Simulation summary

Formula & Symmetry & Functional & Remark & Top optical phonon [cm⁻¹] \\
\hline
Na$_4$AuHCl$_2$ & P2/m & DFT (PBEsol) & without LO-TO splitting & 467 \\